{"formula": "chalcopyrite GaCuTe₂", "xc": "at 0 K, r²SCAN+rVV10", "largest clamped Pockels coefficient r [pm/V]": 7.26, "largest clamped n³r [pm/V]": 282.8, "clamped n³r over the permittivity along the field in the best direction [pm/V]": 21.36}
{"formula": "AlY₂", "sg": "Pnma, No. 62", "xc": "r2SCAN meta-GGA", "resistivity at 300 K of a square wire 8 nm wide in r2SCAN, with any correction for spin-orbit coupling [μΩ cm]": 105.4, "Drude lifetime of the electrons at 300 K in r2SCAN, with any correction for spin-orbit coupling [fs]": 8.4, "phonon-limited resistivity at 77 K by Ziman's formula [μΩ cm]": 19.91, "plasma energy in r2SCAN, with any correction for spin-orbit coupling [eV]": 2.33, "rise of the phonon-limited resistivity with temperature at 300 K in r2SCAN, with any correction for spin-orbit coupling [% per K]": 0.353, "ratio of the highest to the lowest resistivity by direction in r2SCAN, with any correction for spin-orbit coupling": 1.92}
{"formula": "MnFeB3", "sg": "Cmcm", "xc": "r²SCAN, with independent particles", "film's extinction coefficient k at 365 nm": 2.22, "film's refractive index n at 365 nm": 2.53}
{"formula": "AlCdSbTe", "sg": "Pmm2, No. 25", "xc": "r2SCAN meta-GGA", "electronic permittivity by r2SCAN": 9.33}
{"formula": "Ni2Co3O8", "sg": "C2/m", "xc": "r2SCAN meta-GGA", "largest atomic moment [μB]": 1.41, "magnetisation [T]": 0.00, "size of the spin polarisation at Fermi level [%]": 0.00, "lead of parallel spins over the best other order [meV per magnetic atom]": -10}
{"formula": "Sc₄AsTe₃", "sg": "Cmmm, No. 65", "xc": "the Boltzmann equation for a metal (r²SCAN, scaled by Ziman's formula, with PBEsol's spin-orbit correction)", "phonon-limited resistivity at 77 K by Ziman's formula in r2SCAN, with any correction for spin-orbit coupling [μΩ cm]": 7.32}
{"formula": "hexagonal WSi₂", "sg": "P6₂22, No. 180", "xc": "r2SCAN meta-GGA", "formation energy [eV/atom]": -0.24, "lab value": "WSi2 (C11 tetragonal, I4/mmm): formation enthalpy = -22 kcal/mol"}
{"formula": "α-MoMnO₄", "sg": "C2/m, No. 12", "xc": "r²SCAN+U+rVV10", "lowest optical vibration [cm⁻¹]": -23}
{"formula": "Nb₅Sr₅O₁₇", "sg": "Pnnm, No. 58", "case": "(010)-oriented surface", "xc": "r2SCAN meta-GGA", "work function [eV]": 3.55}
{"formula": "K4Ni3O6", "sg": "P1", "xc": "r²SCAN+U", "bulk modulus [GPa]": 42}
{"formula": "Y₂CaTe₄", "sg": "C2/m, No. 12", "xc": "r2SCAN meta-GGA", "formation energy [eV/atom]": -1.76}
{"formula": "Al₂Fe₅Si", "sg": "I4/mmm, No. 139", "xc": "r2SCAN meta-GGA", "density [g/cm³]": 6.32, "energy above competing phases [meV/atom]": 85, "cohesive energy [eV/atom]": 4.56, "states at Fermi level [per eV per atom]": 0.50}